Computed values

r2SCAN gives a Zn atom (bonded to 4 O at 1.97 to 2.05 Å) in non-crystalline InGaZnO4 formed by cooling at 3 kelvin per picosecond (non-defective cell, melt-quench realization 3) (remark: such values missed their lab check; a learned potential made the glass) a ⁶⁷Zn NMR quadrupolar coupling parameter C_Q of -17.2 MHz and a η (EFG) of 0.71.